DFT results

Task: estimate the PBE+D3(BJ) result for Ta$_{2}$WMoS$_{8}$ (tantalum tungsten molybdenum sulfide) (Pmm2) (+1.6% uniaxial deformation along [100]).
Answer: density of states within about 0.4 eV of the Fermi level 0.410 states/eV per atom, energy relative to the unstrained cell 2.822 meV/atom and uniaxial stress, positive in tension 3.168 GPa

Task: estimate the PBE+U result for Mn$_{2}$Ga$_{4}$O$_{9}$ (manganese gallium oxide) (Pbam).
Answer: lattice constant a 7.466 Å, lattice constant b 8.201 Å and lattice constant c 6.614 Å